At the r2SCAN meta-GGA level, strontium lanthanum copper oxide (SrLa3Cu2O8) (space group Amm2) shows a mean Bader basin volume (Sr) of 15.8 Å³, a mean Bader basin volume (La) of 17.9 Å³, a mean Bader basin volume (Cu) of 7.7 Å³ and a mean Bader basin volume (O) of 12.7 Å³.

At the r2SCAN meta-GGA level, Ag3S2Br2 (space group C2/m) shows a mean Bader charge (Ag) of 0.53 e, a mean Bader charge (S) of -0.27 e and a mean Bader charge (Br) of -0.53 e.

According to r²SCAN+rVV10, CuPt-ordered In0.5Ga0.5As (space group R3m) has a field gradient Vzz (In) of 0.52 ×10²¹ V/m², a field gradient's asymmetry (In) of 0.00, a quadrupole coupling size (In) of 9.67 MHz, a highest NQR line (In) of 1.61 MHz, a field gradient Vzz (Ga) of -1.19 ×10²¹ V/m² and a field gradient's asymmetry (Ga) of 0.00.

According to r2SCAN meta-GGA, barium gold silicide (Ba2AuSi) (space group Cmcm) has a unscreened plasma energy of free electrons of 3.01 eV, a least unscreened plasma energy over polarisations of 0.80 eV, a lowest plasmon of 8.60 eV, a sunlight absorbed by an opaque piece of 54 %, a daylight through a 10 nm film of 48 % and a width of hyperbolic range of 0.29 eV.

At the r2SCAN meta-GGA level, PtAg2 intermetallic (space group P-3m1) shows a resistivity times mean free path along worst axis of 15.5 ×10⁻¹⁶ Ω m².

According to r2SCAN meta-GGA, Cu4Zr7S16 (space group R3m) has a gap slope with pressure of -34.6 meV/GPa, a calculated gap slope with log volume of 2.30 eV, a calculated least direct gap slope with log volume of 2.30 eV and a hydrostatic bulk modulus of 66.5 GPa.

According to r²SCAN+rVV10, Be2ICl3 (space group Cm) has a volume of 25.9 Å³ per atom.

At the r²SCAN+rVV10 level, α-Hf(HPO4)2·H2O shows an electrons per atom (filled shells, Hf 5d) of 1.7, a band centre from the valence band top (filled shells, Hf 5d) of -3.76 eV, an electrons per atom (filled shells, H 1s) of 0.4, a band centre from the valence band top (filled shells, H 1s) of -6.56 eV, an electrons per atom (filled shells, P 3p) of 1.1 and a band centre from the valence band top (filled shells, P 3p) of -5.01 eV.